Simulation summary

Q: What does optB88-vdW//rev-vdW-DF2 give for the reaction CHNH₂* → NH₂* + CH* on Ru/Si-terminated CsCl-type RuSi(110) (remark: the same calculation in rev-vdW-DF2 missed its lab check)?
A: The activation energy from the adsorbed reactant is 1.27 eV.

Task: estimate the rev-vdW-DF2 result for SiI* → I* + Si* on Si-terminated PtSi(011) (b < a < c setting) (remark: this method missed its lab check).
Answer: activation energy from the adsorbed reactant 0.06 eV

Task: estimate the rev-vdW-DF2 result for scission of surface-bound RuH(PF₂)(PF₃) into surface-bound RuH(PF₂) and PF₃ on Ru(0001) (remark: this method missed its lab check; an earlier saddle may be higher).
Answer: activation energy from the adsorbed reactant 0.41 eV

Q: What does optB88-vdW//rev-vdW-DF2 give for Ir(211): Ir(CH₃C(O)CC(CH₃)O)(C₂H₄)₂* -> Ir(C₂H₄)₂* + CH₃C(O)CC(CH₃)O* (remark: the same calculation in rev-vdW-DF2 missed its lab check)?
A: The activation energy from the adsorbed reactant is 0.24 eV.

Task: estimate the RPBE//rev-vdW-DF2 result for the reaction CH₃C(CH₂)NCHCNC* → CH₃C(CH₂)NCHC* + CN* on Ni-terminated δ-Ni₂Si(100) (axes b < a < c).
Answer: activation energy from the adsorbed reactant 0.72 eV

Task: estimate the optB88-vdW//rev-vdW-DF2 result for the H-elimination step cyclo[C(CCH₃)CHCHCHCH]* → cyclo[C(CCH₃)CCHCHCH]* + H* on a NiAl(110) slab with Al/Ni termination (remark: the same calculation in rev-vdW-DF2 missed its lab check).
Answer: activation energy from the adsorbed reactant 0.57 eV

Q: What does RPBE//rev-vdW-DF2 give for the reaction Rh(C2H4)2* → Rh(C2H4)* + C2H4* on Rh(111)?
A: The activation energy from the adsorbed reactant is 0.16 eV.

Task: estimate the r2SCAN+rVV10//rev-vdW-DF2 result for the reaction MoCp2Cl* → MoCp2* + Cl* on Mo(110) (remark: the same calculation in rev-vdW-DF2 missed its lab check; the barrier may be far too high, as the path may not begin at the reactant's lowest pose).
Answer: activation energy from the adsorbed reactant 0.69 eV